DFT results

Crystal & Symmetry & System & Functional & Remark & Electron effective mass m* [m_0] \\
\hline
Sr$_5$N$_2$SeS & Cm, No. 8 & - & SG4 & - & 0.25 \\
SrYAuSe$_3$ & P2$_1$/m, No. 11 & - & DFT (r2SCAN) & - & 0.28 \\
NaAg$_3$ZrSeS$_3$ & R3m, No. 160 & - & DFT (r2SCAN) & - & 0.33 \\
Sr$_4$Mg$_2$Bi$_3$P & Cm, No. 8 & - & DFT (LDA) & - & 0.07 \\
FrAgSnCl$_6$ & P312, No. 149 & - & DFT-PBEsol & - & 0.92 \\
La3MnInS7 & P63 & - & r2SCAN+rVV10 & not the ground state & 1.68 \\
Pb$_4$SeTe$_3$ & P-1, No. 2 & - & mBJ & doubtful & 0.17 \\
Ba$_3$CaMg$_4$P$_4$H$_4$ & I4mm, No. 107 & - & DFT (r2SCAN) & - & 0.54 \\
Hf$_3$TiS$_3$Se$_5$ & Pm, No. 6 & two-dimensional (2D) nanosheet, 1-layer & rVV10 & doubtful: the gap is so narrow that the bands may be inverted & 0.34 \\
indium sulfide (In$_2$S$_3$) & Pbam, No. 55 & - & rVV10 & - & 0.15 \\
high-pressure delta-vanadium pentoxide & - & - & DFT (r2SCAN) & doubtful & 1.30 \\
GaB$_4$As$_5$ & Imm2, No. 44 & - & WC & doubtful & 0.29 \\
SrCaAg$_2$O$_4$ & P-1, No. 2 & - & N12-SX & - & 0.41 \\
K$_2$SCl$_4$Br$_2$ & I4/m, No. 87 & - & DFT (r2SCAN) & - & 0.54 \\
Hf$_3$Ti$_2$S$_{10}$ & C2/m, No. 12 & - & DFT (r2SCAN) & doubtful & 0.84 \\
Hf3S5Te & P31m & sheet, 4 layers & DFT (LDA) & - & 0.41 \\
SnSi$_3$As$_4$S$_4$ & P1, No. 1 & - & rev-vdW-DF2 & - & 0.43 \\
Fr$_3$HF$_2$ & P-3m1, No. 164 & - & DFT-PBEsol & - & 0.36 \\
ScIn2AlGaN5 & Cm & - & DFT (r2SCAN) & - & 0.24 \\
In$_5$AlAs$_6$ & R3, No. 146 & - & DFT (r2SCAN) & - & 0.04 \\
InGa4P4As & R3m & - & SG4 & - & 0.08 \\
CsRbK$_2$Sr$_4$Bi$_4$ & I4mm, No. 107 & - & DFT-PBEsol & - & 0.16 \\
CsKCa$_2$Sb$_2$ & P4mm, No. 99 & - & vdW-DF2 & - & 0.21 \\
BeCd2O3 & Cmc21 & - & DFT-PBEsol & - & 0.21 \\
Y$_2$CI$_2$ & R-3m, No. 166 & two-dimensional (2D) nanosheet, number of layers: 2 & rSCAN & - & 0.35 \\
dehydroxylated pyrophyllite (Al2Si4O11) & P-1 & - & r2SCAN+D3(BJ) & - & 0.51 \\
LiLuSeS & P1, No. 1 & - & HISS & doubtful & 0.40 \\
Hg2GeSiP4 & I-4 & - & DFT (LDA) & doubtful & 0.08 \\
Bi$_4$Se$_3$S$_5$ & Cm, No. 8 & - & rev-vdW-DF2 & doubtful & 0.34 \\
Sr2NF & Fd-3m & - & r2SCAN+D4 & - & 0.40 \\
Cs$_2$Pb$_2$IBr$_5$ & Cm, No. 8 & - & DFT (r2SCAN) & - & 0.63 \\
zirconium diselenide (ZrSe$_2$) & P6$_3$mc, No. 186 & two-dimensional (2D) nanosheet, 1-layer & rev-vdW-DF2 & - & 0.36 \\